DFT results

r²SCAN+rVV10 predicts that YHBrI (No. 186) (under 3 GPa) has a theoretical lowest direct band-gap energy E_dir of 3.671 eV. PBEsol predicts that GaAlBP3 (No. 44) (remark: doubtful) has a static k value of 11.9.